First-principles data

Calculations on Rh3Ni2Cr3 (space group Immm) with DFT (r2SCAN) yield an E above hull of 44 meV per atom.

With r²SCAN + SOC, we obtain for VAlF6 (space group R-3) an anisotropy constant K of -0.26 MJ/m³ and an E_MCA of -0.15 meV per magnetic atom.

Calculations on holes in ZrSnO4 (space group I-4m2) with HSE06 + SOC yield a thermopower S with 1e+18 carriers/cm³ at 600 K of 850 uV/K, a thermopower S with 1e+19 carriers/cm³ at 600 K of 652 uV/K, a thermopower S with 1e+20 carriers/cm³ at 600 K of 455 uV/K and a thermopower S with 1e+21 carriers/cm³ at 600 K of 271 uV/K.

With DFT (r2SCAN), we obtain for CuPtScY (space group Amm2) a Vzz at the Pt nucleus of -18.7 ×10²¹ V/m² and a quadrupole asymmetry parameter for platinum of 0.45.

Calculations on KVH2P2O6 (space group Cmc21) with r²SCAN+U yield an O rms displacement from equilibrium along a, ⟨u_a²⟩^(1/2), at 298 K of 0.110 Å, a root mean square displacement (RMSD) of O along the crystallographic b axis at 298 K of 0.111 Å and a root-mean-square displacement of oxygen along the c axis at 298 K of 0.137 Å.

Calculations on amorphous Fe56Ta16B15Y13 with DFT (r2SCAN) (remark: a learned potential made the glass; the density missed its lab check) yield a mean coordination by solid-angle shells of 11.650 and a mean bond length by solid-angle shells of 2.684 Å.

With r²SCAN+rVV10, we obtain for C16H20AuN4NaO4S6 (space group P-1) a Vzz at the Au nucleus of 18.5 ×10²¹ V/m² and a quadrupole asymmetry parameter for gold of 0.68.

Calculations on the H(i) defect in Cu3POSe3 (space group Cm) with hybrid DFT (HSE06) yield a charge-state transition level (1-/1+) referenced to the VBM of 0.73 eV and a charge-state transition level (1-/1+) under the CBM of 0.54 eV.

With r²SCAN + SOC, we obtain for Ni5Pt (space group P4/mmm) a Pt orbital magnetic moment (spin quantization axis along c) of 0.067 μ_B and a local orbital moment on Pt for spin quantisation along the a axis of 0.098 μ_B.

With hybrid DFT (HSE06), we obtain for V3CrMgS8 (space group R3m) a theoretical Eg of 1.15 eV.

Calculations on BeCdTe2 (space group I-42d) with r²SCAN+rVV10 and r²SCAN yield a hole effective mass including the polaron correction of 0.53 m0.

With r²SCAN + SOC, we obtain for KCaVBr6 (space group C2/c) an anisotropy constant K of 0.011 MJ/m³ and an E_MCA of 0.021 meV per magnetic atom.

Calculations on K2PtTe2 (space group Immm) with HSE06 + SOC yield a relaxation-time-normalized electrical conductivity of the undoped crystal parallel to the a axis at 600 K of 3.1e-05 ×10¹⁸ per Ω m s, a relaxation-time-normalized electrical conductivity of the undoped crystal parallel to the a axis at 900 K of 0.0052 ×10¹⁸ per Ω m s, an intrinsic electrical conductivity in the b direction divided by the relaxation time at 600 K of 4.2e-05 ×10¹⁸ per Ω m s, an intrinsic electrical conductivity in the b direction divided by the relaxation time at 900 K of 0.0060 ×10¹⁸ per Ω m s, an undoped electrical conductivity over relaxation time along the c axis at 600 K of 3.6e-07 ×10¹⁸ per Ω m s and an undoped electrical conductivity over relaxation time along the c axis at 900 K of 5.2e-05 ×10¹⁸ per Ω m s.

With DFT (r2SCAN), we obtain for Sr6RhAu2 (space group P21/c) a Vzz at the Rh nucleus of 1.07 ×10²¹ V/m², a Vzz at the Au nucleus of 8.38 ×10²¹ V/m², a quadrupole asymmetry parameter for gold of 0.91, an Au NQCC (absolute value) of 111 MHz and a highest nuclear quadrupole resonance frequency of gold of 62.5 MHz.

With DFT (r2SCAN), we obtain for Ga2CoLa3 (space group C2/c) a Vzz at the Co nucleus of 9.91 ×10²¹ V/m², a quadrupole asymmetry parameter for cobalt of 0.82, a Co NQCC (absolute value) of 101 MHz, a highest nuclear quadrupole resonance frequency of cobalt of 20.0 MHz, a Vzz at the Ga nucleus of -4.10 ×10²¹ V/m² and a quadrupole asymmetry parameter for gallium of 0.60.

Calculations on the Ti(i) defect in GaAs (gallium arsenide) with hybrid DFT (HSE06) (remark: further charges may be stable) yield a charge-state transition level (1+/2+) referenced to the VBM of 0.56 eV and a charge-state transition level (1+/2+) under the CBM of 0.79 eV.

With r²SCAN+rVV10, we obtain for CsLi2OsBr8 (space group P-1) a Vzz at the Os nucleus of -12.6 ×10²¹ V/m², a quadrupole asymmetry parameter for osmium of 0.21, an Os NQCC (absolute value) of 263 MHz and a highest nuclear quadrupole resonance frequency of osmium of 132 MHz.

With r²SCAN + SOC, we obtain for Pd5Ni5Fe2 (space group C2/m) a μ_orb of Fe (spins ∥ b) of 0.054 μ_B and an orbital moment of Fe with magnetisation in the [−0.23 0 1] direction of 0.057 μ_B.

Calculations on MgCrNi6 (space group P4/mmm) with r²SCAN + SOC yield an anisotropy constant K of -0.14 MJ/m³ and an E_MCA of -0.038 meV per magnetic atom.

With r²SCAN+rVV10, we obtain for K3Au3Sb2 (space group R-3m) a Vzz at the Au nucleus of -39.0 ×10²¹ V/m², a quadrupole asymmetry parameter for gold of 0.27, an Au NQCC (absolute value) of 516 MHz and a highest nuclear quadrupole resonance frequency of gold of 261 MHz.

Calculations on Cd(0001) bonded to Al2O3(0001) (corundum type) with r²SCAN+rVV10 (remark: this method failed a lab check: a work of adhesion's change between two substrates) yield a contact angle (CA) of 58 degrees.

With DFT (r2SCAN), we obtain for AuPdCaSr (space group Amm2) a Vzz at the Au nucleus of 20.7 ×10²¹ V/m², a quadrupole asymmetry parameter for gold of 0.09, an Au NQCC (absolute value) of 274 MHz and a highest nuclear quadrupole resonance frequency of gold of 137 MHz.

Calculations on Ca2MnPd3Sb4 (space group P-4m2) with r²SCAN + SOC yield a Mn orbital magnetic moment (spin quantization axis along c) of 0.020 μ_B and a local orbital moment on Mn for spin quantisation along the a axis of 0.019 μ_B.

Calculations on the Ni(At) defect in GeAt4O12 (space group P-1) (Wyckoff 2i, x = 0.01, y = 0.72, z = 0.33, at equilibrium with the decomposition phases) with r²SCAN with HSE06 band edges yield a formation energy with the Fermi level at midgap of 2.72 eV.

Calculations on the 193Ir Mössbauer spectrum of BaRhIrGa2 (space group I-4m2) with DFT (r2SCAN) yield an iridium quadrupole splitting Δ of 3.77 mm/s, a Vzz at the Ir nucleus of 24.5 ×10²¹ V/m² and a quadrupole asymmetry parameter for iridium of 0.00.

With r²SCAN+rVV10, we obtain for P3121 BiPO4(10-10) on I4/mmm Ca4Sb2O(001) a separation work of 1.22 J/m^2 and an interfacial dipole shift of 1.22 eV.

With r²SCAN+rVV10, we obtain for PaHgCuTe3 (space group P21/m) a Hg NQCC (absolute value) of 19.3 MHz and a highest nuclear quadrupole resonance frequency of mercury of 11.1 MHz.

Calculations on the Mo(V) defect in CaV2O6 (calcium metavanadate) (space group C2/m) (in the growth limit that most favours this defect) with r²SCAN with HSE06 band edges (remark: further charges may be stable) yield a defect formation energy of the +1 charge state for EF at the valence band edge of -2.25 eV and a defect formation energy of the 0 charge state for EF at the valence band edge of 1.14 eV.

With r²SCAN+rVV10, we obtain for BiAuBa4I2 (space group P2/m) an E above hull of 48 meV per atom, a crystal binding energy relative to isolated atoms of 3.62 eV/atom, a density of states at the Fermi energy of 0.37 per eV per atom, a bare linear specific-heat coefficient γb of 7.04 mJ/(mol K²), a density ρ of 5.76 g/cm³ and a formation energy with SOC of -1.340 eV/atom.

With r²SCAN + SOC, we obtain for ScFeO3 (space group Pnma) a Fe orbital magnetic moment (spin quantization axis along c) of 0.016 μ_B and a local orbital moment on Fe for spin quantisation along the a axis of 0.016 μ_B.

Calculations on AgYCa (space group I4mm) with DFT (r2SCAN) yield a Vzz at the Ca nucleus of -1.48 ×10²¹ V/m², a quadrupole asymmetry parameter for calcium of 0.06, a Vzz at the Y nucleus of 0.97 ×10²¹ V/m² and a quadrupole asymmetry parameter for yttrium of 0.56.

Calculations on a neutral Sc vacancy in delafossite AgScO2 (space group R-3m) (Sc-rich) with DFT (r2SCAN) (remark: ends as Ag on Sc's site beside a vacancy of Ag) yield a total moment difference (final − initial) of 1 μ_B.